When one impact of a neutral 15 eV He atom on clean W(100) (perpendicular impact on a slab at 0 K, lateral offsets of 0.53 Å from an uppermost W and 1.73 Å from W lying 1.5 Å below the top, depth positive below the highest host atom) is calculated with r2SCAN molecular dynamics (remark: one trajectory, not a mean), the ΔE<sub>pot</sub>(t = 14.3 fs) is 1.66 eV, the ΔE<sub>pot</sub>(t = 16.9 fs) is 1.01 eV, the ΔE<sub>pot</sub>(t = 22 fs) is 0.38 eV, the ΔE<sub>pot</sub>(t = 24.5 fs) is 0.24 eV, the ΔE<sub>pot</sub>(t = 27 fs) is 0.19 eV and the ΔE<sub>pot</sub>(t = 32 fs) is 0.23 eV.
When one impact of a neutral 50 eV Ar atom on clean (100) surface of silicon with buckled dimers in a p(2×2) arrangement (normally incident on a substrate at 0 K, aimed 0.1 Å off the outermost silicon atom, along a line 0.10 Å from top-layer silicon and 1.82 Å from silicon 1.4 Å beneath the top, depths from the outermost substrate atom, negative on the vacuum side) is calculated with r2SCAN molecular dynamics (remark: one trajectory, not a mean), the ΔE<sub>pot</sub>(t = 379.3 fs) is 16.62 eV.